First-principles data

[r2SCAN] Ni2InGe (P21/m): crystallographic density Dx = 8.35 g/cm3, signed distance to the hull of all other phases (positive above) = 48 meV atom⁻¹, cohesive energy = 4.10 eV/atom, electronic density of states at the Fermi level N(EF) = 0.39 per eV per atom